[r2SCAN meta-GGA] Co (space group Fm-3m), Ti-C pair (Ti on Co's site and interstitial C), 108-site supercell, 2.05 Å apart, sharing 4 host neighbours, C beside 5 Co (remark: not checked against measurements; r2SCAN overstates cobalt's moment): pair binding energy (positive when binding is favorable) = 0.304 eV
[RPBE on rescaled r2SCAN geometries] Cu (space group Fm-3m), Al-W pair (Al on Cu's site and W on Cu's site), 108-site supercell, 4.42 Å apart, on lattice sites 4.37 Å apart, sharing 2 host neighbours (remark: the same calculation in r2SCAN missed its lab check on indium's pairs in Cu and Ag): pair binding energy (positive when binding is favorable) = 0.059 eV
[r2SCAN+rVV10] one B atom on free-standing pristine monolayer 1H-MoS2 (remark: barely checked against measurements): E(host) + E(free atom) − E(host + atom) at the lowest-energy site = 2.79 eV
[rev-vdW-DF2 on r2SCAN+rVV10 geometries] single fluorine atom on a suspended graphene membrane with one six-membered ring removed and the 6 pore-rim atoms replaced by nitrogen (remark: barely checked against measurements): E(host) + E(free atom) − E(host + atom) at the lowest-energy site = 1.85 eV, adsorption energy referenced to ½ F2, at the deepest site = -0.67 eV, energy relative to an adatom on the pristine sheet, at its deepest site = 0.04 eV